DFT-r2SCAN predicts that the (0001) facet of HfZr7 (P-6m2, No. 187) has a surface energy σ of 1.8 J/m2.
linear response in PBEsol predicts that HoPtGe (Pnma, No. 62) has an electron-phonon coupling parameter λel-ph of 0.48.
DFT-r2SCAN predicts that ZrFe4Al (F-43m, No. 216) has an E_form of -0.2 eV atom⁻¹.
DFT-r2SCAN gives SrMg4Ge2 (P4_2/mnm, No. 136) a computed band gap of 0.0 eV.
DFT-r2SCAN predicts that Ta2Cu (I4/mmm, No. 139) has a cell volume per atom of 16 A^3/atom.
DFT-HSE06 predicts that Bi2Sn3Te2S4 (R-3m, No. 166) has a computed band gap of 0.3 eV.
DFT-r2SCAN gives Li2HgSnTe4 (I-42m, No. 121) a total magnetic moment per atom of 0.0 μB per atom.
Boltzmann equation in r²SCAN+rVV10, with Ag's mass set to 63.5 gives AgMgInTe3 (Cm, No. 8) (temperature: 300, mass of: Ag, mass: 63.5) a r2SCAN Boltzmann-transport lattice thermal conductivity κ_lat at 300 K, averaged over x, y and z, with the mass of one element artificially changed of 2.18 W/m·K, a largest eigenvalue of κ_lat (r2SCAN, phonon BTE, T = 300 K, one element's mass altered) of 2.51 W/m·K, a κ_lat along the lowest-conductivity axis (T = 300 K, BTE, r²SCAN, mass of one atomic species changed) of 1.91 W/m·K, a r2SCAN-BTE phonon thermal conductivity anisotropy factor (highest/lowest direction) at 300 K after changing the atomic mass of one element of 1.31, a direction-averaged κL at 300 K without isotope scattering (r2SCAN phonon BTE, modified atomic mass for one element) of 2.20 W/m·K and a r²SCAN BTE mode-averaged phonon linewidth normalized by frequency at 300 K with mass substitution on one element of 2.72 %.
DFT-HSE06 predicts that Te2O3F2 (P-1, No. 2) has a computed minimum direct band gap of 4.82 eV.
phonons alone in r²SCAN, at 300 K predicts that Zr6N5 (C2/m, No. 12) has an electron MFP at 300 K from r²SCAN of 4.2 nm.
phonons alone in r²SCAN, at 300 K gives HoPt4B (P6/mmm, No. 191) an electron MFP at 300 K from r²SCAN of 5.8 nm.
Boltzmann equation in PET-OMat, on a structure that the potential relaxed and DFT didn't predicts that Mn7(PO4)6 (P-1, No. 2) (temperature: 300) (remark: without scattering by spins) has an average κL at 300 K (MLIP, BTE) of 1.09 W/m·K, a κL along the highest-κL direction (BTE, MLIP, 300 K) of 1.60 W/m·K, a lowest directional lattice thermal conductivity at 300 K from the Boltzmann transport equation with a machine-learning interatomic potential of 0.66 W/m·K, a κL anisotropy (max/min) at 300 K from the phonon BTE with an ML potential of 2.43, a Tr(κL)/3 of the isotope-pure crystal at 300 K from the phonon Boltzmann equation with an ML interatomic potential of 1.09 W/m·K and a κL along a at 300 K (MLIP, BTE) of 1.59 W/m·K.
DFT-r2SCAN gives Mg3TcN4 (Pmn2_1, No. 31) a mass density of 3.69 g/cm³, a signed distance to the hull of all other phases (positive above) of 3 meV per atom, an atomization energy per atom of 4.54 eV atom⁻¹ and a Fermi-level density of states of 0.30 per eV per atom.
isotropic Eliashberg theory in r²SCAN predicts that In3HfO6 (R-3, No. 148) has an isotropic Eliashberg Tc (r2SCAN) of 5.7 K.
DFT-HSE06 gives CaBi4O9 (P2/c, No. 13) an E_form of -1.2 eV atom⁻¹.
r²SCAN+rVV10 predicts that Pd3Sn2Sb (Cmcm, No. 63) has an E_form of -0.5 eV atom⁻¹.
DFT-r2SCAN gives the (010) facet of RhPdSn (Pnma, No. 62) an electron work function of 4.7 eV.
DFT-r2SCAN predicts that the (010) facet of SrMg2Au (Cmcm, No. 63) has a surface energy σ of 0.6 J/m2.
DFT-r2SCAN gives beta-Ca3Al2N4 an E_form of -1.3 eV atom⁻¹.
r²SCAN+rVV10 predicts that TeSeBr (P-1, No. 2) has a cell volume per atom of 31 A^3/atom.
Boltzmann equation in the hybrid HSE06 predicts that Ag2GaAlSe2S2 (C2, No. 5) (temperature: 300) has an average κL at 300 K (HSE06, BTE) of 0.997 W/m·K, a lattice thermal conductivity along the least conductive direction at 300 K (BTE, HSE06) of 0.91 W/m·K, a HSE06 Boltzmann-transport lattice thermal conductivity anisotropy (highest/lowest direction) at 300 K of 1.25, a mean relative phonon linewidth at 300 K (BTE, HSE06) of 4.10 % and a relative coherence contribution to the lattice thermal conductivity at 300 K (BTE, HSE06) of 11.02 %.
DFT-PBEsol predicts that Ca5GeSi2 (I4/mcm, No. 140) (wavelength: 555, thickness: 200) has a lowest plasma energy Ep over electric-field directions of 0.84 eV, a second-largest principal plasma energy ħω_p as a fraction of the largest of 1, a R at 555 nm of 58 %, a Q_LSP (−ε′/ε″) at 555 nm of 0.14, a L* colour parameter of 80 and a color coordinate a* of -1.
DFT-r2SCAN predicts that ZrTaSb (I4/mmm, No. 139) has an E_form of -0.5 eV atom⁻¹.
DFT-r2SCAN gives the (211) facet of In3AlP4 (I-42m, No. 121) a surface energy σ of 0.9 J/m2.
r²SCAN+rVV10 gives LiBS3 (P21/c) a modulus of rigidity of 15 GPa and a modulus of elasticity of 38 GPa.
G₀W₀@r²SCAN gives KIn4 (I4/mmm, No. 139) a G0W0 electron lifetime at 2 eV of 12.2 fs, a hot-electron inelastic mean free path at 2 eV calculated with G0W0 of 8.9 nm, a hot-electron inelastic mean free path at 5 eV calculated with G0W0 of 2.2 nm, a τh at 2 eV (G₀W₀) of 5.3 fs and a hole IMFP at 2 eV (G0W0) of 4.0 nm.
DFT-r2SCAN predicts that Sc3As2S (Immm, No. 71) has a cell volume per atom of 20 A^3/atom.
DFT-r2SCAN predicts that the (11-23) facet of Sr2Pd3In (R-3m, No. 166) has a surface energy σ of 0.8 J/m2.
derived from AMSET without the carriers' screening of phonons (r²SCAN's bands fitted to HSE06's, with spin-orbit coupling), and from the phonons' Boltzmann equation (r²SCAN+rVV10) gives chalcopyrite cadmium silicon diarsenide a p-type zT_max at 600 K with κ_lat extrapolated from 300 K of 0.311.
phonons at Γ and the response to a field (r²SCAN) gives BaGa4O7 (C2/c) a total (electronic + ionic) dielectric constant passed to AMSET of 9.2 and an effective PO phonon energy ħω_PO of 45 meV.
DFT-r2SCAN gives NaMoN2 (Pbca, No. 61) a cell volume per atom of 15 A^3/atom.
AMSET without the carriers' screening of phonons (r²SCAN's bands fitted to HSE06's, with spin-orbit coupling) gives Sb2TeS2 (R-3m, No. 166) a μe (AMSET, 600 K) of 44 cm² V⁻¹ s⁻¹, a (S²σ)_max (n-type, T = 600 K, AMSET) of 17.3 μW/(cm K²), an AMSET-predicted Seebeck coefficient α at 600 K for 10¹⁹ cm⁻³ electron doping of -354 μV K⁻¹, a peak dimensionless figure of merit for electron carriers at 600 K with an assumed phonon thermal conductivity κph of 0.70, an AMSET-calculated n-type mobility at 600 K along the axis with the second-highest mobility of 59 cm² V⁻¹ s⁻¹ and an intrinsic electron–polar-phonon scattering rate at 600 K of 120.7 per ps.